With r²SCAN+rVV10, we obtain for 1L-NbOBr2 in the NbOI2-type phase (at -1% biaxial strain, uniform polarization reversal at fixed lattice, s is the path length over all atoms) (remark: not checked against measurements) an energy relative to the start at s = 0.09 Å of 3.2 meV per 8-atom cell, an energy relative to the start at s = 0.15 Å of 3.2 meV per 8-atom cell, an energy relative to the start at s = 0.24 Å of 0.0 meV per 8-atom cell, an energy relative to the start at s = 0.3 Å of 2.3 meV per 8-atom cell and an energy relative to the start at s = 0.37 Å of 2.9 meV per 8-atom cell.